compound	case	method	remark	net Ru GPC at 100 °C [atoms/nm²]	net Ru GPC at 200 °C [atoms/nm²]
plasma-free ALD of Ru onto Ru(10-11) from (η6-C6H5C2H5)Ru(η4-1,3-C6H8), O3 and H2, dosed in that order	doses: 10 Pa for 2 s then 100 Pa for 10 s then 100 Pa for 10 s, with 5 s purges, PhEt: ethylbenzene, chd: 1,3-cyclohexadiene	a mean-field microkinetic model on RPBE//rev-vdW-DF2 (worse than guessing on published processes)	this model missed its lab check; the model has no sink for the precursor's carbon, so any that stays limits growth; saturation is unsure, as dense layers rebuild the surface; no growth of Ru; that may be false, as this functional puts deposition too far uphill	0.0073	0.015